Simulation summary

With r2SCAN, we obtain for YBi$_{2}$O$_{4}$I in P4/mmm, #123 a net magnetization of 0.0 μB/atom.
Calculations on ZrTi$_{2}$Nb in Fm-3m, #225 with PBE yield a net magnetization of 0.0 μB/atom.
Calculations on LuIr$_{3}$Be$_{2}$ in P6/mmm, #191 with r2SCAN yield a net magnetization of 0.0 μB/atom.
Calculations on Li$_{2}$LaBO$_{4}$ in I-42m, #121 with r2SCAN yield a net magnetization of 0.0 μB/atom.